Calculated properties

Formula, Symmetry, Theory, Result
Ga3IO8, P-421m, r²SCAN+rVV10, magnetization M 0.00 μB/atom
(111)-oriented SnIr2Nb3O surface, "Fd-3m, no. 227", r²SCAN, surface energy σ 1.79 J/m²
Ta2TlNaO7, "Imma, no. 74", G₀W₀@r²SCAN, bandgap calculated with G0W0 2.77 eV
RuDySi, "Pnma, no. 62", r²SCAN, K_0 141 GPa